Computed values

AlCl3 on 1 ML F-capped Si(111) (one F atop each top Si), adsorbed without dissociation, 0.87/nm²
functional: ωB97M-V//r2SCAN+rVV10
remark: not checked against measurements; an idealized termination; counts from the monomer, though the vapour can be largely dimers
adsorption energy, negative when adsorption is favourable: -0.59 eV